Computed values

| crystal | symmetry | system | method | remark | result |
|---|---|---|---|---|---|
| Cd2Be5Te7 | R3m | - | MACE-MPA-0 (machine-learned potential) | - | minimum optical phonon frequency ω_min at the Γ point (imaginary modes negative) 21.05 cm^-1 |
| CdZn4S3Te2 | R3m | +1.5% biaxial strain in the (11-20) plane | DFT-HSE06 | without LO-TO splitting | highest-frequency Γ mode without LO–TO splitting 322 cm^-1 |
| W2RuNi | Pmm2 | - | SevenNet-l3i5 (machine-learned potential) | without LO-TO splitting | highest-frequency Γ mode without LO–TO splitting 234 cm^-1 |
| NaZnSO4F | C2/c | - | DFT-HSE06 | - | ΔE_f -1.87 eV per atom |
| MgCd3S2Se2 | R3m | +1% biaxial strain in the (0001) plane | DFT-PBEsol | doubtful: the gap is so narrow that the bands may be crossed or inverted | calculated energy gap 0.07 eV |
| BaHfS3 | Cmmm | - | DFT-PBEsol | doubtful | static dielectric constant ε_0 54.0 |
| K3Zn2F7 | I4/mmm | +0.8% biaxial strain in the (100) plane | optB88-vdW | - | calculated energy gap 4.42 eV |
| Mg2HgZnSe4 | P-4m2 | - | optB88-vdW | - | calculated direct band gap 1.197 eV |
| AlGa3N3As | Cm | - | DFT-PBEsol | - | ΔE_f -0.39 eV per atom |
| NaAg3Cl2I2 | C2 | - | DFT-HSE06 | - | electron band mass 0.29 m₀ |
| AgZnSn | P63mc | - | DFT-r2SCAN | - | c-axis resistivity scaling figure of merit (ρ_0λ) 15.42 10⁻¹⁶ Ω m² |
| Cs2HgPo2 | C2/m | +1% uniaxial strain along [001] | PET-MAD-S 1.6 (machine-learned potential) | - | V/N 52.2 Å^3/atom |
| Na2YBiTe3Se | Pm | -2% biaxial strain in the (010) plane | DFT-PBEsol | - | static dielectric constant ε_0 21.5 |
| Al4P2AsSb | P3m1 | - | DFT (LDA) | - | calculated energy gap 0.42 eV |
| Sr4As2BrI | R-3m | - | DFT-PBEsol | - | minimum optical phonon frequency ω_min at the Γ point (imaginary modes negative) 35.36 cm^-1; one-third of the trace of the high-frequency dielectric tensor 6.147; long-wavelength index of refraction (isotropic average) 2.479 |
| MgCdHg2S4 | I-42m | on the lattice of MgCdHg2Se4 | DFT-HSE06 | - | calculated energy gap 1.37 eV |